Simulation summary

Formula & Symmetry & Theory & CBM effective mass [m₀] \\
\hline
Li3Y2AlS6 & C2/m, No. 12 & r²SCAN & 0.50 \\
K3Y3PuS8 & R-3m & r2SCAN+rVV10 & 9.70 \\
CsCrO3F & Cc, No. 9 & r²SCAN & 14.00 \\
β-BiFeO3 & - & r2SCAN+U & 2.20 \\
Ag3Cu2PuO6 & C2/m, No. 12 & r²SCAN & 33.00 \\
LiCr3O8 & C2/m & r2SCAN+U & 4.50 \\
Tl3NdEr2S6 & C2/m, No. 12 & r2SCAN+rVV10 & 1.10 \\
K2ZrI6 & R-3, No. 148 & r2SCAN+rVV10 & 2.00 \\